Simulation summary

Calculations on ZrHf2B6 (P6/mmm) with PET-OMAD-S (machine-learned potential) yield a Hill-averaged shear modulus GH of 207.5 GPa, a Young's modulus E in the Hill approximation of 477.8 GPa, a C11 of 536.1 GPa, a C12 of 52.38 GPa, a C13 of 130.3 GPa and a C33 of 367.4 GPa. Calculations on Ti5Pt3 (Cmmm) with PET-MAD-S 1.6 (machine-learned potential) yield a Hill-averaged shear modulus GH of 37.11 GPa, a Young's modulus E in the Hill approximation of 103.4 GPa, a polycrystalline Poisson's ratio ν (Hill average) of 0.392, an aggregate compressional wave velocity VP of 4.401 km/s, a polycrystalline transverse sound velocity of 1.851 km/s and a Debye temperature ΘD from the average sound velocity of 248.4 K. Calculations on RbK2Cu3P2 (R-3m) with MACE-MPA-0 (machine-learned potential) yield a Hill-averaged shear modulus GH of 10.41 GPa, a Young's modulus E in the Hill approximation of 26.83 GPa, a C11 of 34.02 GPa, a C12 of 9.69 GPa, a C13 of 16.11 GPa and a C33 of 42.45 GPa. Calculations on In2GaN3 (P-3m1) with DFT-PBEsol yield a Hill-averaged shear modulus GH of 94.92 GPa, a Young's modulus E in the Hill approximation of 244.4 GPa, a C11 of 322.9 GPa, a C12 of 151.8 GPa and a C13 of 96.82 GPa. With SevenNet-0 (machine-learned potential), we obtain for Zr2V3Al (R-3m) a Hill-averaged shear modulus GH of 15.00 GPa, a Young's modulus E in the Hill approximation of 43.27 GPa, a C11 of 151.7 GPa, a C12 of 128.9 GPa, a C13 of 101.1 GPa and a C33 of 161.9 GPa. Calculations on Lu2MoO6 (I-42m) with PET-MAD-S 1.6 (machine-learned potential) yield a Hill-averaged shear modulus GH of 44.82 GPa, a Young's modulus E in the Hill approximation of 121.0 GPa, a C11 of 167.3 GPa, a C12 of 123.8 GPa, a C13 of 100.7 GPa and a C33 of 229.9 GPa. Calculations on TiNi2Ga (P4/mmm) with PET-OMat-S (machine-learned potential) yield a Hill-averaged shear modulus GH of 36.95 GPa, a Young's modulus E in the Hill approximation of 102.5 GPa, a C11 of 169.1 GPa, a C12 of 148.4 GPa, a C13 of 131.6 GPa and a C33 of 192.1 GPa. Calculations on ScLiGaAl (Pmmm) with SevenNet-l3i5 (machine-learned potential) (remark: doubtful: it relaxed to a cell whose proportions differ from the given one's by over 8%) yield a Hill-averaged shear modulus GH of 29.63 GPa, a Young's modulus E in the Hill approximation of 76.72 GPa, a polycrystalline Poisson's ratio ν (Hill average) of 0.295, an aggregate compressional wave velocity VP of 5.365 km/s, a polycrystalline transverse sound velocity of 2.894 km/s and a Debye temperature ΘD from the average sound velocity of 370.9 K.